| crystal | symmetry | system | method | remark | result |
|---|---|---|---|---|---|
| SrCuMnTe₃ | P2₁/m | point defect Mn(Cu)×, 24-atom supercell | r²SCAN | - | density of states within about 0.4 eV of the Fermi level 0.371 states/eV per atom; spin polarisation near the Fermi level 91.88 %; net spin moment of the cell 22 μB; largest spin moment on one atom 4.167 μB |
| cobalt distannide (CoSn₂) | I4/mcm | point defect Au(Co), on 1 of 8 sublattice sites | SOGGA11 | doubtful: it includes the strain energy of another functional's geometry | substitution energy 0.20 eV |
| La2AsTe | R-3m | (11-20) surface, 11.0 Å film | LDA | - | computed band gap 0.00 eV |
| Sc₃C₂ | R3̄c | point defect Hf(Sc), on 1 of 18 sublattice sites | optB88-vdW | doubtful: the cells may differ in a second way, such as a distortion that only some of them made, so their differences needn't come from the stated change | density of states within about 0.4 eV of the Fermi level 0.638 states/eV per atom |
| Sr₃MgY₃S₈ | R3̄m | point defect Cᵢ×, pure-element reservoirs, 30-atom supercell | r2SCAN+D3(BJ)-ATM | doubtful: it includes the strain energy of another functional's geometry | formation energy 3.38 eV |
| LaNiAuSn₂ | Cmme | point defect As(Sn) (5-fold site), on 1 of 12 sublattice sites | r²SCAN | - | lattice constant a 6.440 Å; lattice constant b 6.454 Å; lattice constant c 10.45 Å; mean distance from the doped site to its 5 nearest neighbours 2.666 Å; change in volume per atom -1.104 % |
| Cs₂GeSe₄ | C2/m | point defect Ba(Cs) (site 2 of 2), on 1 of 12 sublattice sites | HSE06 | - | substitution energy -0.38 eV |
| MgAg₈Sn₂(100) surface | C2/m | 14.6 Å thick layer | HSEsol | - | work function 4.38 eV |